| compound | space group | functional | remark | net spin moment [Bohr magnetons per atom] |
|---|---|---|---|---|
| CeTb3Se6 | R3 | r2SCAN | 4f moments left out | 0.00 |